Computed values

Calculations on Al-doped 4H-SiC (10^19.3 cm⁻³) grown at 1525 °C with an anion share of 1 with our DFT code (r2SCAN) yield a log10 hole carrier concentration (cm-3) of 18.54, a log10 of the compensating charge concentration in cm⁻³ of 12.94 and a thermodynamic supersaturation of -0.452 eV.

Calculations on WS2, doped with 10^20.7 cm⁻³ Nb, grown at 1100 °C with anion share 0.7 with VASP (PBEsol with hybrid band edges) yield a log10 hole carrier concentration (cm-3) of 20.70 and a thermodynamic supersaturation of 0.185 eV.